{"formula": "4H-SiC", "sg": "P63mc", "case": "Bi migration by the vacancy mechanism, path: the lowest for long-range travel within one plane, on Si's site, paired with a vacancy of Si, charge -2", "xc": "r²SCAN", "remark": "a rival form or path lies close; not checked against measurements", "migration volume ΔV_m = ∂E_m/∂P [Å^3]": 7.5}